We ran DFT (LDA) on Sb_Te in bismuth telluride chloride (P63mc) (with 25% antimony and +4.5% equibiaxial strain parallel to (0001) in the ordered crystal's frame) (remark: doubtful) and found that its cell spin magnetic moment is 0.040 μB and its largest on-site spin moment is 0.008 μB. We ran DFT (LDA) on W_I in hexagonal lithium iodate (1/6 substitution) (remark: doubtful: the moment doesn't fit the electron count, so bands are partly filled on this k-mesh) and found that its cell spin magnetic moment is 0.809 μB and its largest on-site spin moment is 0.089 μB. When B at the Zn position (next to 1 S and 3 Te) in Zn4SSeTe2 (P3m1) (1/16 substitution) is calculated with PBE0 (remark: doubtful), the cell spin magnetic moment is 0.000 μB and the largest on-site spin moment is 0.000 μB. When Nb_Mo in KMo3S3 (potassium molybdenum sulfide) (P63/m) (1/12 substitution) is calculated with DFT (PBEsol) (remark: doubtful), the cell spin magnetic moment is 0.202 μB and the largest on-site spin moment is 0.020 μB. We ran DFT (PBE) on P_Ge (next to 4 Si) in SnSiGe2 (P3m1) (1/16 substitution) (remark: doubtful: the moment doesn't fit the electron count, so bands are partly filled on this k-mesh) and found that its cell spin magnetic moment is 0.810 μB and its largest on-site spin moment is 0.057 μB. When B_Si in zinc silicon nitride (R3m) (25% B-doped) is calculated with mBJ (remark: doubtful), the cell spin magnetic moment is 1 μB. We ran DFT (PBE) on Sn substituting for Al in T2-MgAl2C2 (P-3m1) (1 in 12) (remark: doubtful) and found that its cell spin magnetic moment is 0.000 μB and its largest on-site spin moment is 0.000 μB. When neutral V_Al (site 2 of 2) in Ga2AlP3 (gallium aluminum phosphide) (P3m1) (48 atoms per supercell) is calculated with MS2, the cell spin magnetic moment is 1.07 μB and the largest on-site spin moment is 0.215 μB.